Calculated properties

Q: What does DFT (r2SCAN) give for Pb₃SeS₂ (I4/mmm, #139)?
A: The crystallographic density Dx is 7.66 g/cm³, the signed distance to the hull of all other phases (positive above) is 9 meV per atom and the cohesive energy per atom is 3.48 eV per atom.

Q: What does DFT (r2SCAN) give for Mn₂FeSi (F4̄3m, #216)?
A: The modulus of rigidity (G) is 100 GPa and the Young's modulus E is 241 GPa.

Q: What does r2SCAN+rVV10 give for Zn3InPSe3 (R3m)?
A: The V/N is 23.3 Å³/atom.

Q: What does DFT (r2SCAN) give for the Ag₂CuPTeSe₃ (010) surface (Pmn2₁, #31)?
A: The surface formation energy is 0.15 J m-2.

Task: estimate the DFT (r2SCAN) result for MgMnB4 (Cmmm).
Answer: max. atomic moment 1.71 Bohr magnetons, μ_0M_s 0.00 T, magnitude of the spin polarisation of the Fermi-level density of states 0.00 % and FM stabilisation energy against the most favourable competing order -53 meV per magnetic atom

Task: estimate the Boltzmann equation in PET-MAD, on a structure that the potential relaxed and DFT didn't result for Pb8Cu2O9 (P1) (temperature: 300).
Answer: average phonon thermal conductivity at 300 K from Boltzmann transport with an ML potential 0.56 W/(m K), MLIP-BTE lattice thermal conductivity κL in the best-conducting direction at 300 K 0.85 W/(m K), Boltzmann-transport lattice thermal conductivity κl along the poorest-conducting direction at 300 K from a machine-learned force field 0.30 W/(m K), ratio of maximum to minimum directional lattice thermal conductivity at 300 K from the Boltzmann transport equation with a machine learning interatomic potential 2.80, directionally averaged lattice thermal conductivity κL of the isotopically pure crystal at 300 K from the phonon BTE with an ML potential 0.56 W/(m K) and MLIP-BTE average phonon linewidth normalized by frequency at 300 K 7.19 %

Q: What does r2SCAN+rVV10 give for MgSnAs₂ (P4̄m2, #115)?
A: The magnetization M is 0.00 μB/atom.

Q: What does hybrid DFT (HSE06) give for Ba₄Pb₄Ti₃Nb₄O₂₄ (Cm, #8)?
A: The ΔEf is -2.65 eV per atom.

Task: estimate the the Boltzmann equation for a metal (on r2SCAN's electron-phonon coupling, with PBEsol's spin-orbit correction) result for ordered NiSb₀.₅As₀.₅ (P6̄m2, #187) (spin-orbit: if heavy).
Answer: resistivity due to electron-phonon scattering at 300 K 13.58 μΩ·cm, phonon-limited resistivity at 300 K along the most conductive direction (r2SCAN, with any spin-orbit correction) 11.91 μΩ·cm, resistivity anisotropy ρ_max/ρ_min (r2SCAN, with any spin-orbit correction) 1.59, conduction-electron mean free path at 300 K calculated with r2SCAN plus any correction for spin-orbit interaction 8.2 nm, r2SCAN Drude scattering time τ of electrons at 300 K, including any SOC correction 10.3 fs and r2SCAN resistivity of a square wire of width 8 nm at 300 K, including any spin-orbit correction 23.6 μΩ·cm

Q: What does DFT (PBEsol) give for Ca10Sc2N7 (P-3m1)?
A: The magnetization M is 0.00 μB/atom.

Q: What does DFT (r2SCAN) give for the (110) surface of YCo4Ga (Cmmm)?
A: The surface formation energy is 1.88 J m-2.

Task: estimate the r2SCAN+U result for WMo2O6 (P42/mnm).
Answer: crystallographic density Dx 7.33 g/cm³ and signed distance to the hull of all other phases (positive above) -13 meV per atom

Q: What does DFT (r2SCAN) give for Rh3Sn2Bi (P-62m)?
A: The V/N is 19.9 Å³/atom.

Q: What does the Bethe-Salpeter equation (on r2SCAN's bands) give for Sm₂Hg₂W₃O₁₂(SO₄) (P1, #1)?
A: The BSE binding energy of the lowest singlet exciton is 1.098 eV, the splitting between the lowest singlet and the lowest bright exciton is 136 meV, the energy of the first non-dark singlet exciton relative to the lowest singlet is 0.000 meV and the E(S1) − E(T1) is 624.1 meV.

Task: estimate the hybrid DFT (HSE06) result for zinc-blende CdSe (F-43m).
Answer: magnetization M 0.00 μB/atom

Task: estimate the hybrid DFT (HSE06) result for hexagonal antiperovskite Ba₃BiN.
Answer: computed minimum direct band gap 1.41 eV

Task: estimate the DFT (r2SCAN) result for AlAsO₄ (Cmcm, #63).
Answer: κph,a (300 K, r2SCAN BTE) 22.02 W/(m K), lattice contribution to the thermal conductivity along b at 300 K (Boltzmann transport, r2SCAN meta-GGA) 19.06 W/(m K), κph ∥ c (300 K, BTE, r2SCAN) 13.56 W/(m K), Λ50 at 300 K (phonon BTE, r2SCAN) 44.1 nm, mean κ_lat at 300 K with no phonon–isotope scattering (r2SCAN phonon BTE) 18.23 W/(m K) and four-phonon scattering fraction for heat-carrying modes at 300 K from the Boltzmann transport equation with r2SCAN 3.0 %

Task: estimate the Meep, on r2SCAN result for FePdSe (P4/nmm, #129) (gap: HSE06, wavelength: 193, period: 100, width: 30, height: 150).
Answer: extinction ratio of the wire grid at 193 nm 20.1 dB and TM transmittance of the wire-grid polarizer at 193 nm 28 %

Q: What does HSEsol give for CdP₂ (C222₁, #20)?
A: The ΔEf is -0.15 eV per atom.

Q: What does optB86b-vdW give for (NH₄)₃PbBiGe₂Te₄F₄ (R3m, #160)?
A: The V/N is 16.1 Å³/atom.

Q: What does DFT (r2SCAN) give for LaCrOS₂ (Pnma, #62)?
A: The modulus of rigidity (G) is 53 GPa and the Young's modulus E is 134 GPa.

Q: What does DFT (r2SCAN) give for the CuAlAs₂ (212) surface (P4̄2₁m, #113) (remark: may be polar)?
A: The surface formation energy is 0.65 J m-2.

When CdTe (F-43m) is measured, the bulk modulus is 42.4 GPa (zincblende).
Task: estimate the r2SCAN+rVV10 result for cubic CdTe.
Answer: bulk modulus K 42 GPa

Task: estimate the G0W0 from r2SCAN, with spin-orbit coupling where it matters, averaged at 300 K, over all directions result for ZrSnSi₂Se₆ (R3, #146) (start: r²SCAN, carriers: holes).
Answer: average effective mass of holes in one-shot GW 1.09 m_0

Task: estimate the DFT (r2SCAN) result for the FeGeSi (101) surface (Cmce, #64) (no spin).
Answer: surface formation energy 1.47 J m-2

Q: What does DFT (r2SCAN) give for Be₄Si₃P₂Se₃ (P4̄m2, #115) (temperature: 300, grain: 20)?
A: The κph ∥ c (300 K, BTE, r2SCAN) is 30.53 W/(m K).

Task: estimate the r2SCAN, of the electrons alone, at long wavelengths result for LiCaAsO4 (P31c).
Answer: refractive index anisotropy (Δn) 0.019 and refractive index 1.697

Q: What does DFT (r2SCAN) give for the Cu₂CdSiS₄ (001) surface (I4̄2m, #121)?
A: The E_vac − E_VBM is 5.11 eV.

Q: What does DFT (r2SCAN) give for HfTi₂N₃ (Immm, #71)?
A: The modulus of rigidity (G) is 179 GPa and the Young's modulus E is 442 GPa.

Task: estimate the DFT (r2SCAN) result for Zr₄O₅N (P4̄2m, #111).
Answer: square root of the Fermi-surface average of v_F² 4.10 10⁵ m/s, a-axis plasma frequency 3.39 eV, Drude plasma frequency for E ∥ b 3.39 eV and unscreened plasma frequency along c 1.85 eV

Q: What does r2SCAN+rVV10 give for ordered PbAs₀.₂₅P₀.₇₅ (P3̄, #147)?
A: The V/N is 29.2 Å³/atom.

Task: estimate the r2SCAN+rVV10 result for the (01-15) surface of Bi9Sb4As3 (R-3m) (remark: perhaps lowered by a distortion).
Answer: surface formation energy 0.36 J m-2